DFT results

* orthorhombic GaSr (No. 63): r2SCAN heat of formation -0.5 eV per atom
* monoclinic AgCl2 (No. 12): r2SCAN+rVV10 heat of formation -0.6 eV per atom
* Mg9In2Sn (P4/mmm): r2SCAN heat of formation -0.1 eV per atom
* monoclinic K2CeN6O18 (No. 14): r2SCAN heat of formation -1.0 eV per atom
* tetragonal Al3Ir4Mn (No. 139): r2SCAN heat of formation -0.9 eV per atom
* tetragonal Ag2RhMg (No. 123): r2SCAN heat of formation -0.1 eV per atom
* hexagonal Nb4CuS8 (No. 194): r2SCAN heat of formation -1.2 eV per atom
* orthorhombic CuLa2CsSeS3 (No. 63): r2SCAN+rVV10 heat of formation -1.9 eV per atom